Simulation summary

[r2SCAN meta-GGA] orthorhombic Cu₂GeS₂Te (No. 44): bulk modulus B = 71 GPa
[PET-OMat-S (machine-learned potential)] Sc2GeSe4 (P-1): bulk modulus B = 46 GPa
[GGA-PBEsol] Co2NiCuAl4 (Amm2): bulk modulus B = 172 GPa
[GGA-PBEsol] Mg2LaTaO6 (R-3): bulk modulus B = 157 GPa
[SevenNet-0 (machine-learned potential)] CdZn7S5Se3 (P3m1): bulk modulus B = 63 GPa
[r2SCAN meta-GGA] Ti2N2Se (P-3m1): bulk modulus B = 164 GPa
[GGA-PBEsol] hexagonal rubidium copper selenide (RbCuSe) (No. 194): bulk modulus B = 40 GPa
[r2SCAN meta-GGA] monoclinic gadolinium carbide (GdC₂) (No. 12): bulk modulus B = 113 GPa
[MACE-MPA-0 (machine-learned potential)] RbY2TlSe4 (P-6m2): bulk modulus B = 35 GPa
[PET-OMAD-S (machine-learned potential)] orthorhombic tantalum molybdenum nitride (TaMoN₂) (No. 51): bulk modulus B = 327 GPa
[GGA-PBEsol] V3Ta2Al (P4/mmm): bulk modulus B = 178 GPa
[HSE06 hybrid DFT] cubic plutonium silicide (PuSi₃) (No. 221) (remark: not the ground state; doubtful): bulk modulus B = 97 GPa
[r2SCAN meta-GGA] rhombohedral yttrium gallium chloride (YGaCl₆) (No. 148): bulk modulus B = 29 GPa
[WC] cubic hafnium niobium nitride (Hf₃NbN) (No. 221): bulk modulus B = 177 GPa
[r2SCAN meta-GGA] Be2CuScTe4 (I-42m): bulk modulus B = 53 GPa
[PET-MAD-S 1.6+D3(BJ) (machine-learned potential)] monoclinic Ag₂ZnSiSeTe₃ (No. 8): bulk modulus B = 50 GPa